Simulation summary

linear response in PBEsol predicts that hexagonal PtSrSb in P-6m2, No. 187 has an EPC constant λ of 0.55.

linear response in PBEsol predicts that tetragonal Lu3S4 in I4/mmm, No. 139 has an EPC constant λ of 0.26.

linear response in PBEsol predicts that Rh2P in Fm-3m has an EPC constant λ of 0.18.

linear response in PBEsol predicts that half-Heusler PtMgSb has an EPC constant λ of 0.39.